First-principles data

Crystal	Case	Method	Remark	Difference between the polarities in the two interfaces' mean electron barrier (polarized up minus down) [eV]
a shorted capacitor of polar (Pca21) Hf0.5Zr0.5O2 (001) between Ti-ended TiN(111) electrodes	8 cation planes thick, ordered alloy, rock-salt TiN strained to fit the film, abrupt single-domain model, polarization counted from cubic fluorite, with W in place of all the outermost cations and 1 O added for each outermost cation at its top interface	RPBE on r2SCAN+rVV10 geometries	not checked against measurements; sensitive to spin	0.37